At the r2SCAN ΔSCF on r2SCAN+rVV10 geometries level, a C atom (in C10H31N5Ta; bonded to 3 H and N; one of 10 alike) of reacted Ta(NMe2)5 (turned into C10H31N5Ta (with H from the slab, on O)) on amorphous SiO2 surface at a coverage of 4.1 OH per nm² (at a coverage of 0.69/nm²) (remark: its lab check passed, but had no case like this; one small patch, and a learned potential made the glass; the surface is metastable, as it has a lower form; other products may be lower) shows a C 1s core-level binding energy (CLBE, from the surface's pre-adsorption vacuum level, aligned to one measured peak) of 290.65 eV. At the RPBE ΔSCF on r2SCAN+rVV10 geometries level, a C atom (in C2H6N; bonded to 3 H and N; one of 2 alike) of the adsorbed product of the step Ti(NMe2)4 → Ti(NMe2)3* + NMe2* on Mo(110)-(2×1)-O (θ = 1/2, 3-fold hollow sites) (at a coverage of 0.89/nm²) (remark: its lab check passed, but had no case like this; the product may have lower forms) shows a C 1s BE (vs. EF, one-point calibration to experiment) of 285.23 eV. According to r2SCAN ΔSCF on r2SCAN+rVV10 geometries, a C atom (bonded to O and S, and to 2 Ru of the surface) of intact adsorbed COS on bare RuAl(110) (coverage 1.00 per nm²) (remark: its lab check passed, but had no case like this; at best metastable, as a reacted form is lower) has a C 1s BE (vs. EF, one-point calibration to experiment) of 285.40 eV. According to PBEsol ΔSCF on r2SCAN+rVV10 geometries, a C atom (bonded to 3 H and Al; one of 2 alike) of intact adsorbed AlMe2Cl on non-crystalline Al2O3 carrying 7.2 fluorine atoms per nm² of surface (at a coverage of 0.90/nm²) (remark: its lab check passed, but had no case like this; one small patch, and a learned potential made the glass; the surface is metastable, as it has a lower form; a bond of the surface opens) has a C 1s core-level binding energy (CLBE, from the surface's pre-adsorption vacuum level, aligned to one measured peak) of 289.37 eV. At the HSE06 ΔSCF on r2SCAN+rVV10 geometries level, a C atom (in C3H7Cl2Si; bonded to 2 H, C and Si) of the adsorbed product of the step O-H* + Si(nPr)Cl3 → O-Si(nPr)Cl2* + HCl on HfO2(-111) (monoclinic, hydroxylated, 2.3 terminal OH nm⁻² + 2.3 bridging OH nm⁻²) (at a coverage of 0.76/nm²) (remark: its lab check passed, but had no case like this; the product may have lower forms) shows a C 1s core-level binding energy (CLBE, from the surface's pre-adsorption vacuum level, aligned to one measured peak) of 288.53 eV. At the r2SCAN ΔSCF on r2SCAN+rVV10 geometries level, a C atom (in C9H9O3Ru; bonded to 2 H and C, and to Ru of the surface) of the adsorbed product of the step Ru(dmbd)(CO)3 → C9H9O3Ru* + H* (Ru(dmbd)(CO)3 dissociates at a C-H bond of one of the diene's methyls; dmbd = 2,3-dimethylbutadiene) on Ru(0001) with one hcp-bound O atom per four top-layer Ru atoms (2×2 periodicity) (at a coverage of 0.99/nm²) (remark: its lab check passed, but had no case like this; the product may have lower forms) shows a C 1s BE (vs. EF, one-point calibration to experiment) of 283.08 eV. At the PBEsol ΔSCF on r2SCAN+rVV10 geometries level, a C atom (in C11H24HfN3; bonded to 3 H and N; one of 6 alike) of reacted HfCp(NMe2)3 (turned into C11H24HfN3 (with H from the slab, on O)) on OH-terminated m-ZrO2(-111) (4.5 bridging OH nm⁻²) (at a coverage of 0.75/nm²) (remark: its lab check passed, but had no case like this; other products may be lower) shows a C 1s core-level binding energy (CLBE, from the surface's pre-adsorption vacuum level, aligned to one measured peak) of 290.00 eV.